Computed values

We ran DFT-r2SCAN on Pr2CuAg intermetallic (No. 123) and found that its modulus of rigidity is 22 GPa and its Young's modulus is 58 GPa. When NaYMgWO6 (No. 7) is calculated with DFT-r2SCAN, the modulus of rigidity is 78 GPa and the Young's modulus is 198 GPa. When Heusler Rh2MnAl is calculated with DFT-r2SCAN, the modulus of rigidity is 94 GPa and the Young's modulus is 243 GPa. We ran DFT-r2SCAN on Dy2Cd3 intermetallic (No. 63) and found that its modulus of rigidity is 30 GPa and its Young's modulus is 76 GPa.